DFT results

Formula; Symmetry; Method; Harmonic mean of the directional hole effective masses [m_0]; E_mix (ref. Sc3InN4 and Sc3AlN4, both Pmmm) [meV per atom]
Sc6AlInN8; Pmm2; r²SCAN; 0.461; -1.596